Simulation summary

DFT (PBE) run on MoReS₂Se₂ in P6̄m2 finished: magnetic moment per atom = 0.09 Bohr magnetons per atom
DFT (PBE) run on Mn₃Se₂ in P4mm, +4.5% shear strain between [100] and [001] finished: magnetic moment per atom = 1.16 Bohr magnetons per atom
WC run on Fe3Ni4 in C2/m finished: magnetic moment per atom = 1.51 Bohr magnetons per atom
DFT (PBE) run on NaNdS₂ in R3̄m, +1% biaxial strain in the (0001) plane finished: magnetic moment per atom = 0.75 Bohr magnetons per atom
PBE+U run on K₂NiO₂ in I4/mmm, -3% biaxial strain in the (001) plane finished: magnetic moment per atom = 0.40 Bohr magnetons per atom
DFT (PBEsol) run on FeZnO₂ in C2/m, on the lattice of FeNiO2 finished: magnetic moment per atom = 0.00 Bohr magnetons per atom
revTPSS run on Fe₂CoGa in P4/mmm finished: magnetic moment per atom = 1.56 Bohr magnetons per atom [measured: Fe2CoGa (L2_1, Fm-3m): saturation moment per atom 1.27 μB]
revPBE run on Sr₂RuSnO₆ in I4/m finished: magnetic moment per atom = 0.20 Bohr magnetons per atom
PBE+U run on Mg₃V₂O₈ in Cmce finished: magnetic moment per atom = 0.00 Bohr magnetons per atom
DFT-LDA run on MgFeO3 in R-3, +2% uniaxial strain along [0001], other dimensions held finished: magnetic moment per atom = 0.40 Bohr magnetons per atom
RPBE run on antiperovskite Co₃InN, +1% uniaxial strain along [111] finished: magnetic moment per atom = 0.60 Bohr magnetons per atom
RPBE run on RuNi in P3m1 finished: magnetic moment per atom = 0.10 Bohr magnetons per atom